DFT results

NaAuS (Cmme) was studied in r2SCAN+rVV10, where its net moment equals 0.00 μB per atom.
Within r²SCAN, Gd2Re2Ni15 (R-3m) is found to have a net moment of 0.44 μB per atom.
Sc2PdTe (Fm-3m) was studied in GGA-PBE, where its net moment equals 0.37 μB per atom.
Th6CuGe2 (I4/mcm) was studied in r²SCAN, where its net moment equals 0.00 μB per atom.
Within r2SCAN+rVV10, SbICl2 (Pnma) is found to have a net moment of 0.00 μB per atom.
Hf2CuAuGa2 (P-4m2) was studied in GGA-PBE, where its net moment equals 0.00 μB per atom.
RbKO (Pnma) was studied in r²SCAN, where its net moment equals 0.00 μB per atom.
Mn5O8 (C2/m) was studied in HSE, where its net moment equals 0.00 μB per atom.
Within r2SCAN+rVV10, Ho5O5Br3Cl2 (P4/n) (remark: 4f moments left out) is found to have a net moment of 0.00 μB per atom.
LiCa2Ag (Fm-3m) was studied in GGA-PBE, where its net moment equals 0.00 μB per atom.
Ag4WO4 (F-43m) was studied in r²SCAN, where its net moment equals 0.00 μB per atom.
CsFeGeO4 (I-4) was studied in r²SCAN, where its net moment equals 0.00 μB per atom.
MnTcI6 (P-62m) was studied in r2SCAN+U+rVV10, where its net moment equals 0.00 μB per atom.
RbScSiO4 (P31c) was studied in r²SCAN, where its net moment equals 0.00 μB per atom.
Within r²SCAN, V4C3N (Pm-3m) is found to have a net moment of 0.00 μB per atom.
Co2RhSn2 (Pmc21) was studied in r²SCAN, where its net moment equals 0.00 μB per atom.
Within r2SCAN+D4, rhombohedral MoS2 is found to have a net moment of 0.00 μB per atom.
V5MoSi2 (P42/mcm) was studied in GGA-PBE, where its net moment equals 0.00 μB per atom.
U2MnC3 (Immm) was studied in r²SCAN, where its net moment equals 0.00 μB per atom.
Within r2SCAN+rVV10, CuI (Fm-3m) is found to have a net moment of 0.00 μB per atom.
Within r2SCAN+rVV10, CuS2 (P-421m) is found to have a net moment of 0.00 μB per atom.
Within r²SCAN, GdRuOs (Imma) is found to have a net moment of 2.06 μB per atom.
AgCrF3 (C2/c) was studied in r2SCAN+U, where its net moment equals 0.00 μB per atom.
t-PtBi2 was studied in GGA-PBE, where its net moment equals 0.00 μB per atom.